Calculated properties

Within LAK on r²SCAN geometries, an O atom (bonded to 2 In and 2 Ga at 1.84 to 2.33 Å) in InGaZnO4 in the amorphous state (defect-free, quenched sample 6) (remark: such values missed their lab check; a learned potential made the glass) is found to have a quadrupole coupling C_Q of ¹⁷O of -3.32 MHz.